DFT results

DFT (r2SCAN) predicts that BiNbTi<sub>6</sub> in Amm2, #38 has a states at the Fermi level per eV per atom of its element (Ti 3d) of 0.97, a states at the Fermi level per eV per atom of its element (Nb 4d) of 0.78, a states at the Fermi level per eV per atom of its element (Bi 6s) of 0.016 and a states at the Fermi level per eV per atom of its element (Bi 6p) of 0.11.

DFT (r2SCAN) gives RhAsSe in Pca2<sub>1</sub>, #29 an electron density of states mass of 1.2 m_e, an effective density of conduction states at 300 K of 3.2e+19 per cm³, a distance to the next conduction band of 0.00 eV, a hole mass of 0.46 m_e, a hole density of states mass of 1.9 m_e and an effective density of valence states at 300 K of 6.3e+19 per cm³.